We ran r2SCAN on HSE06 geometries on the N_B–Mg_B center in h-boron nitride in P63/mmc, no. 194 (at the measured lattice, charge +2, spin 1/2, about C1 symmetry, nucleus: B with 3 N at 1.43 to 1.46 Å, 1.43 Å from the atom with the most spin) and found that its boron-11 quadrupole coupling constant (QCC) is 3.69 MHz and its N↑ − N↓ in the atom's Voronoi cell is 0.002 electrons.